WTeO, sheet
functional: HSE06
valence band maximum below the vacuum level: 4.1 eV